According to r2SCAN+rVV10//rev-vdW-DF2, HCO on PF3-precovered Mo(110) (3.6 PF3/nm²) (1.12 nm² cell) (remark: the same calculation in rev-vdW-DF2 missed its lab check on clean surfaces) has a formation energy E_f with respect to gaseous CH4, H2O and H2 of 0.30 eV and a change in adsorbate binding energy from the clean surface (positive = weakened, negative = strengthened) of 0.06 eV.

According to HISS, interstitial-type H defect near the boundary of non-crystalline Al2O3 on non-crystalline InGaZnO4 (5.2 Å into the amorphous Al2O3 from interface 2, bonded to 1 O at charge +1, bonded to 1 Al at charge -1, Fermi level at the VBM of amorphous InGaZnO4, against H2 molecules) (remark: one site in one model; its depth differs with its charge; not checked against measurements) has a formation energy of the -1 charge state of 5.00 eV.

According to r2SCAN+rVV10//rev-vdW-DF2, PH on the θ-CuAl2(101) surface terminated by Al and Cu (remark: the same calculation in rev-vdW-DF2 missed its lab check) has a formation energy relative to PH3(g) and H2(g) of -0.86 eV.

At the HISS level, interstitial H near the interface of amorphous Al2O3 on monolayer MoS2 (5.7 Å into the amorphous Al2O3 from interface 2, bonded to 1 O at charge +1, bonded to 2 Al at charge -1, Fermi level at the VBM of monolayer MoS2, against H2 molecules) (remark: one site in one model; its depth differs with its charge; not checked against measurements) shows a formation energy of the +1 charge state of -2.42 eV.

At the HISS level, interstitial H near the interface of Si3N4 on the polar faces of GaN (5.0 Å into the amorphous Si3N4 from interface 1, the Ga face, (0001), of GaN against Si3N4, bonded to 1 N at charge +1, bonded to 1 Si at charge -1, Fermi level at the VBM of GaN, against H2 molecules) (remark: one site in one model; not checked against measurements) shows a formation energy of the 0 charge state of 2.14 eV and a formation energy of the -1 charge state of 3.91 eV.

At the HISS level, interstitial O near the interface of amorphous SiO2 on amorphous InGaZnO4 (model 2) (1.1 Å into the amorphous SiO2 from interface 2, bonded to 1 In + 1 O at charge +1, bonded to 3 In at charge -2, Fermi level at the VBM of amorphous InGaZnO4, against O2 molecules) (remark: one site in one model; the defect moves or rebonds away from this site; not checked against measurements) shows a formation energy of the 0 charge state of 1.46 eV.

According to r2SCAN, amorphous Ga-Zn-O (Ga:Zn = 1:2) containing one interstitial O2 molecule (at a site beside a void where it rests at charge 0 as a triplet O2 molecule, with O bonded to no metal, and O bonded to Zn at 2.49 Å, Fermi level at the conduction band minimum, against O2 gas) (remark: a learned potential made the glass; not checked against measurements, and a related check on crystals missed; without dispersion; one site in one model) has an energy required to form the defect in charge state 0 of 0.12 eV, an energy required to form the defect in charge state -1 of -0.36 eV and an energy required to form the defect in charge state -2 of -0.75 eV.

According to HSE06, Sn on Zn's site near the interface of amorphous Al2O3 on amorphous InGaZn4O7 (0.3 Å into the amorphous Al2O3 from interface 2, at a site bonded to 3 O, Fermi level at the VBM of amorphous InGaZn4O7, against grey Sn and hcp Zn) (remark: one site in one model; a hybrid's energy for a metal is a doubtful reference; not checked against measurements) has a formation energy of the +2 charge state of -3.24 eV, a formation energy of the +1 charge state of -1.14 eV and a formation energy of the 0 charge state of 0.55 eV.

According to optB88-vdW//rev-vdW-DF2, atomic H adsorbed on Ni-terminated δ-Ni2Si(100) (axes b < a < c) precovered with 11.5 H per nm² (1.05 nm² cell) (remark: the same calculation in rev-vdW-DF2 missed its lab check on clean surfaces) has a formation energy relative to H2(g) of 0.16 eV and a change in adsorbate binding energy from the clean surface (positive = weakened, negative = strengthened) of 0.38 eV.

At the HSE06 level, interstitial O near the interface of HfSiO4 on Si(001) (0.8 Å into the amorphous HfSiO4 from interface 2, the lower (001) face of Si against HfSiO4, bonded to 2 Hf at charge 0, bonded to 1 Hf + 1 Si at charge -2, Fermi level at the VBM of Si, against O2 molecules) (remark: one site in one model; includes a wider rearrangement of the stack; the defect moves or rebonds away from this site; not checked against measurements) shows a formation energy of the 0 charge state of -2.57 eV.

According to optB88-vdW//rev-vdW-DF2, CH2 adsorbed on Ru(0001) precovered with 1.3 hfac per nm² (1.59 nm² cell, hfac: hexafluoroacetylacetonate) (remark: the same calculation in rev-vdW-DF2 missed its lab check on clean surfaces) has a formation energy relative to CH4(g) and H2(g) of 0.44 eV.

At the HSE06 level, a near-interfacial V_Si center in a Si4O5N2-on-Si(001) stack (3.3 Å into the Si from interface 2, at a site bonded to 4 Si, Fermi level at the VBM of Si, against Si) (remark: one site in one model; includes a wider rearrangement of the stack; the carrier is trapped on other atoms nearby; its rebonding leaves an atom further out short of a bond; not converged with the cell's size; a broken-symmetry spin state; not checked against measurements) shows a formation energy of the 0 charge state of 2.91 eV.

According to RPBE//rev-vdW-DF2, CH2OH(ad) on an Ir(111) slab preloaded with 1.9 C5H4Et groups per nm² (1.61 nm² cell) (remark: the same calculation in rev-vdW-DF2 missed its lab check on clean surfaces) has a formation energy E_f with respect to gaseous CH4, H2O and H2 of 1.69 eV.

At the HISS level, interstitial H near the interface of Hf0.5Zr0.5O2/SiO2 on Si(001) (0.6 Å into the amorphous SiO2 from interface 2, the first interface of SiO2 with Hf0.5Zr0.5O2, bonded to 1 O at charge +1, bonded to 1 Hf at charge -1, Fermi level at the VBM of Si, against H2 molecules) (remark: one site in one model; its depth differs with its charge; not checked against measurements) shows a formation energy of the -1 charge state of 0.82 eV.

At the DD-PBE0 level, the N_O defect in amorphous InGaZnO4 with a low mass density of 4.75 g cm⁻³ (at an O site originally bonded to Ga at 1.84 Å, In at 2.04 Å, In at 2.11 Å, Fermi level at the conduction band minimum, against ½N2 and ½O2) (remark: a learned potential made the glass; not checked against measurements, and a related check on crystals missed; one site in one model) shows an energy required to form the defect in charge state +1 of 5.77 eV.

According to HISS, an H interstitial near where Al2SiO5 meets the (0001) face of GaN (2.8 Å into the amorphous Al2SiO5 from interface 2, the N face, (000-1), of GaN against Al2SiO5, bonded to 1 O at charge +1, bonded to 1 Al at charge -1, Fermi level at the VBM of GaN, against H2 molecules) (remark: one site in one model; not checked against measurements) has a formation energy of the 0 charge state of 2.34 eV.